Calculations on La2B4O9 [P-1, triclinic] with r2SCAN yield an average on-site harmonic force constant for lanthanum of 207 N/m, an average on-site harmonic force constant for boron of 515 N/m and an average on-site harmonic force constant for oxygen of 347 N/m. Calculations on wurtzite ZnO [P63mc] with r2SCAN yield an average on-site harmonic force constant for zinc of 177 N/m and an average on-site harmonic force constant for oxygen of 204 N/m. With r2SCAN, we obtain for orthorhombic dysprosium aluminate an average on-site harmonic force constant for dysprosium of 252 N/m, an average on-site harmonic force constant for aluminum of 326 N/m and an average on-site harmonic force constant for oxygen of 235 N/m. With r2SCAN+U, we obtain for VSb3(PO4)6 [P1, triclinic] an average on-site harmonic force constant for vanadium of 363 N/m, an average on-site harmonic force constant for antimony of 628 N/m, an average on-site harmonic force constant for phosphorus of 1010 N/m and an average on-site harmonic force constant for oxygen of 369 N/m. With r2SCAN+rVV10, we obtain for BaSnOTe [Pnma, orthorhombic] an average on-site harmonic force constant for barium of 83 N/m, an average on-site harmonic force constant for tin of 132 N/m, an average on-site harmonic force constant for oxygen of 132 N/m and an average on-site harmonic force constant for tellurium of 56 N/m. Calculations on Ag2BeSnSe4 [I-4, tetragonal] with r2SCAN+rVV10 yield an average on-site harmonic force constant for silver of 50 N/m, an average on-site harmonic force constant for beryllium of 108 N/m, an average on-site harmonic force constant for tin of 188 N/m and an average on-site harmonic force constant for selenium of 129 N/m. Calculations on antipovite (Cu5O2(PO4)2) with r2SCAN yield an average on-site harmonic force constant for copper of 203 N/m, an average on-site harmonic force constant for phosphorus of 949 N/m and an average on-site harmonic force constant for oxygen of 314 N/m. Calculations on Zr4Pd2N [Fd-3m, cubic] with r2SCAN yield an average on-site harmonic force constant for zirconium of 161 N/m, an average on-site harmonic force constant for palladium of 91 N/m and an average on-site harmonic force constant for nitrogen of 154 N/m. With r2SCAN+rVV10, we obtain for paraelectric antimony sulfoiodide [Pnma, orthorhombic] an average on-site harmonic force constant for antimony of 106 N/m, an average on-site harmonic force constant for sulfur of 113 N/m and an average on-site harmonic force constant for iodine of 47 N/m. Calculations on C4H6ClLiO6 [P-1, triclinic] with r2SCAN+rVV10 yield an average on-site harmonic force constant for lithium of 78 N/m, an average on-site harmonic force constant for hydrogen of 230 N/m, an average on-site harmonic force constant for carbon of 837 N/m, an average on-site harmonic force constant for oxygen of 395 N/m and an average on-site harmonic force constant for chlorine of 1333 N/m. Calculations on TbFe2B2 [I4/mmm] with r2SCAN yield an average on-site harmonic force constant for terbium of 136 N/m, an average on-site harmonic force constant for iron of 250 N/m and an average on-site harmonic force constant for boron of 144 N/m. With r2SCAN+U, we obtain for CaZnCo2F8 [Cmmm, orthorhombic] an average on-site harmonic force constant for calcium of 180 N/m, an average on-site harmonic force constant for zinc of 164 N/m, an average on-site harmonic force constant for cobalt of 197 N/m and an average on-site harmonic force constant for fluorine of 105 N/m. With r2SCAN+U, we obtain for low-temperature 2H-barium manganite an average on-site harmonic force constant for barium of 82 N/m, an average on-site harmonic force constant for manganese of 478 N/m and an average on-site harmonic force constant for oxygen of 193 N/m. Calculations on maleevite (BaSi2B2O8) with r2SCAN yield an average on-site harmonic force constant for barium of 102 N/m, an average on-site harmonic force constant for silicon of 776 N/m, an average on-site harmonic force constant for boron of 480 N/m and an average on-site harmonic force constant for oxygen of 387 N/m. With r2SCAN, we obtain for Lu2Cu2O5 [Pna21, orthorhombic] an average on-site harmonic force constant for lutetium of 227 N/m, an average on-site harmonic force constant for copper of 209 N/m and an average on-site harmonic force constant for oxygen of 183 N/m. Calculations on Rb2KH3 [Immm, orthorhombic] with r2SCAN+rVV10 yield an average on-site harmonic force constant for rubidium of 27 N/m, an average on-site harmonic force constant for potassium of 25 N/m and an average on-site harmonic force constant for hydrogen of 21 N/m.